Simulation summary

DFT (r2SCAN) run on Si-substituted GaAlAs2 (P-4m2, 3.12% of Al atoms replaced, dopant density 3.4×10²⁰ cm⁻³), long-range-ordered alloy, regularly spaced neutral dopants, constrained to the pristine r2SCAN cell, no SO coupling (remark: not checked against measurements; the sampled k-points may miss some valleys) finished: EF − EC = 0.349 eV
LAK on r2SCAN geometries run on Sc-doped InGaZnO4 (R3m, 11.1% of Zn sites substituted, 1.4×10²¹ cm⁻³), gallium and zinc occupying different crystal layers, neutral dopant superlattice, r2SCAN cell parameters of the undoped host, SOC excluded (remark: not checked against measurements) finished: Fermi energy measured from the bottom of the conduction band in the dopant-free host with as many added electrons and a uniform neutralizing background = 1.312 eV
DFT (r2SCAN) run on cubic SrTiO3 (Pm-3m) with F on 2.08% of the O sites (1.0×10²¹ cm⁻³), periodic array of neutral dopants, at the undoped r2SCAN lattice, no spin-orbit coupling (remark: not checked against measurements; forms that distort the whole host were lower) finished: Fermi energy referenced to the CBM (RBA, dopant-free host, same electron density) = 0.151 eV, rigid-band density of states at the Fermi level of the undoped host at the same electron concentration = 1.3e+22 per eV per cm³
LAK on r2SCAN geometries run on sulfur-doped InSb (F-43m) with a dopant concentration of 2.3×10²⁰ atoms/cm³ (1.56% of the antimony replaced), ordered neutral dopants, r2SCAN+rVV10 lattice parameters of the pristine host, spin-orbit coupling neglected (remark: not checked against measurements) finished: Fermi energy referenced to the CBM (RBA, dopant-free host, same electron density) = 0.763 eV, rigid-band density of states at the Fermi level of the undoped host at the same electron concentration = 1.9e+21 per eV per cm³
TASK on r2SCAN geometries run on Zn2SnO4 (P4122) with F on 3.12% of the O sites (1.5×10²¹ cm⁻³), periodic array of neutral dopants, site beside 3 Zn and 1 Sn, at the undoped r2SCAN lattice, site symmetry 1, no spin-orbit coupling (remark: not checked against measurements; another form is close in energy, and other methods may prefer it) finished: Fermi energy measured from the bottom of the conduction band in the dopant-free host with as many added electrons and a uniform neutralizing background = 1.301 eV
DFT (r2SCAN) run on InGaZnO4 (R3m) with Si on 4% of the Ga sites (4.9×10²⁰ cm⁻³), crystal with Ga and Zn in separate layers, periodic array of neutral dopants, at the undoped r2SCAN lattice, no spin-orbit coupling (remark: not checked against measurements) finished: Fermi energy referenced to the CBM (RBA, dopant-free host, same electron density) = 0.788 eV, rigid-band density of states at the Fermi level of the undoped host at the same electron concentration = 1.1e+21 per eV per cm³
DFT (r2SCAN) run on ZnSe (F-43m) with Al on 3.12% of the Zn sites (6.9×10²⁰ cm⁻³), periodic array of neutral dopants, at the undoped r2SCAN lattice, no spin-orbit coupling (remark: not checked against measurements; the sampled k-points may miss some valleys) finished: EF − EC = 1.154 eV
DFT (r2SCAN) run on Bi-substituted Si3Ge (P-4m2, 0.521% of Si atoms replaced, dopant density 1.9×10²⁰ cm⁻³), ordered alloy, charge-neutral dopants repeated periodically, Si_2Ge_2-coordinated site, cell at the pristine-host r2SCAN lattice, site symmetry mm2 (C2v), spin-orbit omitted (remark: not checked against measurements; another form is close in energy, and other methods may prefer it) finished: Fermi energy referenced to the CBM (RBA, dopant-free host, same electron density) = 0.226 eV, rigid-band density of states at the Fermi level of the undoped host at the same electron concentration = 2.1e+21 per eV per cm³